{"compound": "Ag5CuSn6", "space_group": "R-3", "method": "HSEsol", "remark": "doubtful: the cell and its end members may not have kept one structure", "energy of mixing from SnCu and SnAg in the P63/mmc structure [meV/atom]": 6.750}